DFT results

Task: estimate the PET-OMat-S (machine-learned potential) result for a (010)-oriented orthorhombic BiAsS3 surface (space group Pnma, No. 62) (5.7 Å film).
Answer: surface energy 0.29 J/m2

Task: estimate the vdW-DF-cx result for beta-LiPb.
Answer: density of states within about 0.4 eV of the Fermi level 0.349 states/eV per atom